Experimentally, TiO2 (I41/amd) has an electronic permittivity of 6.25 (anatase, single crystal, from square of refractive index). LDA gives anatase titanium dioxide (I4_1/amd, No. 141) an average high-frequency dielectric constant of 6.799.
PBEsol gives NaAgCl2 (sodium silver chloride) (P4/mmm, No. 123) ((1,1) superlattice) an average high-frequency dielectric constant of 3.999 and a direction-averaged n(0) of 2.000.